DFT results

Boltzmann equation in PET-MAD, on a structure that the potential relaxed and DFT didn't predicts that RbBiS$_{2}$ (C2/c, #15) (temperature: 300) has a mean lattice thermal conductivity at 300 K by the Boltzmann equation in a learned potential of 0.84 W/(m K), a lattice thermal conductivity in its best direction at 300 K by the Boltzmann equation in a learned potential of 1.32 W/(m K), a lattice thermal conductivity in its worst direction at 300 K by the Boltzmann equation in a learned potential of 0.55 W/(m K), a ratio of the best direction's lattice thermal conductivity to the worst's at 300 K by the Boltzmann equation in a learned potential of 2.40, a mean lattice thermal conductivity with one isotope of each element at 300 K by the Boltzmann equation in a learned potential of 0.84 W/(m K) and a mean width of the phonons, as a share of their frequency, at 300 K by the Boltzmann equation in a learned potential of 5.12 %.
r²SCAN gives Li2La2Pr4Ga (Amm2) (remark: 4f moments left out; the magnetic order is undecided) a largest atomic moment of 0.23 μB, a magnetisation of 0.00 T, a size of the spin polarisation at Fermi level of 0.00 % and a lead of parallel spins over the best other order of -3 meV per magnetic atom.
DD-r2SCANH with spin-orbit coupling gives ordered Cs$_{2}$Ga$_{0.5}$Al$_{0.5}$Bi$_{2}$ (Pnma, #62) an excess of the least direct gap over the band gap by DD-r2SCANH of 0.10 eV.
TASK predicts that Cu$_{2}$In$_{2}$TiS$_{4}$ (P4$_{2}$/mcm, #132) has a computed excess of the least direct gap over the band gap in TASK of 0.24 eV.
r²SCAN predicts that ordered BaHf$_{0.5}$Zr$_{0.5}$O$_{3}$ (Fm$\bar{3}$m, #225) has a volume of 15 Å³ per atom.
r²SCAN predicts that NaCaTi$_{3}$NbV$_{2}$Co$_{6}$Sb$_{8}$ (Pm, #6) has a density of 6.82 g/cm³, an energy above competing phases of 35 meV/atom and a cohesive energy of 4.21 eV/atom.
r²SCAN predicts that ScZr$_{3}$N$_{4}$ (Pm$\bar{3}$m, #221) has a resistivity at 300 K of 13 μΩ cm.
r²SCAN predicts that alpha-ThSi2-type LaSi$_{2}$ (I4$_{1}$/amd, #141) has a volume of 22 Å³ per atom.
HSE06 gives BONH$_{2}$ (Pna2$_{1}$, #33) a computed least direct gap of 7.21 eV.
r²SCAN predicts that the (01$\bar{1}$) face of Ca$_{6}$Pd$_{3}$PtO$_{12}$ (P$\bar{1}$, #2) has a surface energy of 0.9 J/m².
r2SCAN+rVV10 gives Mg2NiCuSnSb (R3m) a bulk modulus of 84 GPa.
r2SCAN+rVV10 gives BaAu2SiSe4 (I222) a lattice thermal conductivity along a at 300 K by the Boltzmann equation in r2SCAN of 1.62 W/(m K), a lattice thermal conductivity along b at 300 K by the Boltzmann equation in r2SCAN of 0.51 W/(m K), a lattice thermal conductivity along c at 300 K by the Boltzmann equation in r2SCAN of 1.06 W/(m K), a free path beyond which half of the heat is carried at 300 K by the Boltzmann equation in r2SCAN of 10.4 nm, a mean lattice thermal conductivity with one isotope of each element at 300 K by the Boltzmann equation in r2SCAN of 1.07 W/(m K) and a share of the heat-carrying phonons' scattering that is by four-phonon collisions at 300 K by the Boltzmann equation in r2SCAN of 13.5 %.